DFT results

Formula  System  Theory  Remark  Largest harmonic wavenumber of the guest species with the host immobilized [cm-1]  Harmonic wavenumber ν̃ of the 2nd highest guest mode in a rigid glass matrix [cm-1]
amorphous CaMgSi2O6  one Ar atom, at one cell's bottleneck, in a ring of 1 Ca, 2 Mg, 3 Si and 6 O atoms, centred 1.97 Å from the nearest atom of the undisturbed glass, closest contact Ar to O 2.52 Å, at the transition state  r2SCAN+rVV10  a learned potential made the glass; bonds of the glass change  280  190